crystal & space group & system & functional & result \\
\hline
hexagonal Cs6AgAuO2 & P-6m2 & - & DFT-r2SCAN & highest zone-centre vibration of the computed cell 317.8 cm⁻¹; energy of mixing from Cs3AuO and Cs3AgO in the P63/mmc structure 1.452 meV/atom \\
orthorhombic Sc3Hf & Immm & - & MACE-MPA-0 (machine-learned potential) & highest zone-centre vibration of the computed cell 201.2 cm⁻¹ \\
tetragonal Rb2CrF5 & P4/mmm & (001) in-plane biaxial strain of +1.5% & DFT-PBEsol & highest zone-centre vibration of the computed cell 608.8 cm⁻¹; largest spin moment on one atom 2.463 μB; energy relative to the unstrained cell 1.133 meV/atom; mean in-plane stress, positive in tension 0.631 GPa \\
cubic Ba3SrO4 & Pm-3m & - & DFT-r2SCAN & highest zone-centre vibration of the computed cell 234.3 cm⁻¹ \\
monoclinic Mg2Zn3S3Se2 & Cm & - & DFT-r2SCAN & highest zone-centre vibration of the computed cell 362.0 cm⁻¹; energy of mixing from Zn5S3Se2 and Mg5S3Se2 in the Cm structure 24.87 meV/atom \\
monoclinic In4I2BrCl & Cm & - & WC & highest zone-centre vibration of the computed cell 195.8 cm⁻¹ \\
monoclinic Sc4N2O3 & C2/m & - & DFT-PBEsol & highest zone-centre vibration of the computed cell 759.1 cm⁻¹ \\
CoPO4 & C2/m & - & rVV10 & highest zone-centre vibration of the computed cell 732.5 cm⁻¹ \\
orthorhombic Ru3WO8 & Immm & - & DFT-HSE06 & highest zone-centre vibration of the computed cell 896.7 cm⁻¹ \\
In3GaAsPSb2 & Cm & - & SG4 & highest zone-centre vibration of the computed cell 330.4 cm⁻¹ \\
monoclinic ScGa3Se4Te2 & C2 & - & PET-OMAD-S (machine-learned potential) & highest zone-centre vibration of the computed cell 238.8 cm⁻¹ \\
monoclinic Ba5SrO2S4 & C2/m & - & DFT-HSE06 & highest zone-centre vibration of the computed cell 308.4 cm⁻¹; energy of mixing from Ba3OS2 and Sr3OS2 in the P-3m1 structure 0.388 meV/atom \\
CrRh4CuGa2 & P4/mmm & at 10 GPa & PET-OMat-S (machine-learned potential) & highest zone-centre vibration of the computed cell 275.8 cm⁻¹ \\
monoclinic BaSrCa2O8 & C2/m & - & DFT-r2SCAN & highest zone-centre vibration of the computed cell 948.5 cm⁻¹ \\
orthorhombic GeTe2 (germanium ditelluride) & Pbcn & - & DFT-r2SCAN & highest zone-centre vibration of the computed cell 161.0 cm⁻¹ \\
tetragonal In4SbPBi2 & I-4 & - & DFT-r2SCAN & highest zone-centre vibration of the computed cell 288.8 cm⁻¹; energy of mixing from In2SbBi and In2PBi in the I-42d structure 7.114 meV/atom \\
monoclinic Li2CuVS3Se & Cm & - & DFT-HSE06 & highest zone-centre vibration of the computed cell 509.0 cm⁻¹; energy of mixing from Cu3VS3Se and Li3VS3Se in the R3m structure -3.860 meV/atom \\
monoclinic RbFeS2 & C2/c & constrained to the RbFeSe2 lattice & DFT-PBEsol & highest zone-centre vibration of the computed cell 375.2 cm⁻¹; largest spin moment on one atom 2.760 μB \\
CuAl4GaO8 & R3m & - & DFT-r2SCAN & highest zone-centre vibration of the computed cell 800.9 cm⁻¹; energy of mixing from CuGa5O8 and CuAl5O8 in the F-43m structure 14.66 meV/atom \\
orthorhombic Pd2InGa & Cmmm & - & SevenNet-0 (machine-learned potential) & highest zone-centre vibration of the computed cell 169.3 cm⁻¹ \\
La2SnPbO2 & P4mm & - & MACE-MPA-0 (machine-learned potential) & highest zone-centre vibration of the computed cell 461.2 cm⁻¹; energy of mixing from LaSnO and LaPbO in the P4/nmm structure 1.468 meV/atom \\
tetragonal V2Co2SiGe & P-4m2 & - & DFT-PBEsol & highest zone-centre vibration of the computed cell 397.6 cm⁻¹; energy of mixing from VCoGe and VCoSi in the F-43m structure 0.558 meV/atom \\
La2ZnHg5Si2 & Amm2 & - & SevenNet-0 (machine-learned potential) & highest zone-centre vibration of the computed cell 331.5 cm⁻¹; energy of mixing from LaZn3Si and LaHg3Si in the I4mm structure 11.04 meV/atom \\
Gd3GaO6 & Cm & - & DFT-r2SCAN & highest zone-centre vibration of the computed cell 705.6 cm⁻¹; largest spin moment on one atom 6.903 μB \\